Computed values

According to r2SCAN with HSE06's shift, a-InGeSe (atomic ratio In:Ge:Se = 16:38:46) (remark: a learned potential made the glass) has an index of refraction at 1550 nm of 3.929.